First-principles data

NiRu3Al3 (#8) by DFT (PBEsol) -> density of electronic states g(E) within roughly 0.2 eV on either side of the Fermi level 0.695 states/eV per atom